Simulation summary

With PET-OMat-S (machine-learned potential), we obtain for TiSiC2 (P-4m2) (-1% (110) biaxial strain) a strain energy of 1.229 meV atom⁻¹ and an average in-plane stress (tensile positive) of -1.824 GPa.
Calculations on L12 MgAg3 (Pm-3m) (-2.4% biaxial strain in the (001) plane, other dimensions held) with WC (remark: doubtful) yield a strain energy of 12.66 meV atom⁻¹.
Calculations on ordered Sc0.5In0.5N (P4/mmm) (+2.4% shear, axes [001] and [110]) with DFT-PBE yield a strain energy of 2.841 meV atom⁻¹ and a shear stress component of 3.056 GPa.
With PBE+D3(BJ), we obtain for rocksalt barium monosulfide (Fm-3m) (+2.4% (001) biaxial strain) a strain energy of 12.39 meV atom⁻¹ and an average in-plane stress (tensile positive) of 2.386 GPa.